Calculated properties

When AuBaAs (space group P63/mmc, No. 194) is calculated with HSE06, the calculated E_gap is 0.0 eV. When scheelite-type CaSeO4 (cell parameters taken from CaMoO4) is calculated with GLLB-SC, the calculated E_gap is 6.2 eV. In experiments on ZnS (P63mc), the band gap is 3.91 eV (2H, 2 K, gap at Gamma). We ran SCAN on wurtzite ZnS and found that its calculated E_gap is 2.8 eV. When CuAu-ordered Ga0.5Al0.5As (space group P-4m2, No. 115) is calculated with BLYP, the calculated E_gap is 1.1 eV.